Formula; Symmetry; Case; Functional; Remark; Result
Ag2SiS3; P21/c; Au_Ag center (3-fold site), 1 of 8 replaced; DD-PBE0; -; "calculated largest Eg near the Fermi energy 2.783 eV; calculated electronic gap between occupied and empty levels 2.783 eV"
PbCa2Br6; -; Se_Br center (next to 1 Ca and 2 Pb) in a sheet, 1 of 18 replaced; DFT (PBEsol); -; "calculated largest Eg near the Fermi energy 3.062 eV; calculated electronic gap between occupied and empty levels 0.000 eV"
Hf2PtSe3Te3; Cm; sheet, 1 layer; rVV10; -; ionisation energy 5.04 eV
Zr5Ga4; P63/mcm; Ta substituting for Zr (14-fold site), 1 in 20; DFT (PBEsol); -; ΔE_sub 0.50 eV
PdTe2; P-3m1; Se substituting for Te, 1 in 36; DFT (LDA); -; near-Fermi-level density of states (DOS, window half-width ≈ 0.4 eV) 0.498 states/eV per atom
CdTlAsBr6; P312; (11-20) surface plane, 3.5-Å-thick slab; DFT (PBEsol); -; ionisation energy 6.43 eV
Al2Ti; Cmmm; Pt_Al center (site 1 of 3), 1 of 24 replaced; hybrid DFT (HSE06); -; ΔE_sub -1.67 eV
2H-Si; -; Rh_Si center, 1 of 36 replaced; DFT (r2SCAN); -; "lattice parameter a 3.818 angstrom; unit-cell edge length c 6.351 angstrom; average distance from the dopant site to its 4 nearest neighbors 2.313 angstrom; change in cell volume per atom -0.369 %"
Rb2PdSe2; Immm; neutral Pd interstitial, 35-atom cell; TASK; -; "calculated largest Eg near the Fermi energy 0.902 eV; calculated electronic gap between occupied and empty levels 0.902 eV"
TiTe; Pnma; (010) surface plane, 11.0-Å-thick slab; HISS+SOC; doubtful: it includes the strain energy of another functional's geometry; surface formation energy 0.80 J/m^2
BaAg2VSe2S2; C2; -; mBEEF; doubtful: it includes the strain energy of another functional's geometry; formation energy per atom -0.93 eV/atom
Zn8S3Se3Te2; P3m1; -; DD-RSH-CAM; -; "calculated largest Eg near the Fermi energy 1.694 eV; calculated electronic gap between occupied and empty levels 1.694 eV"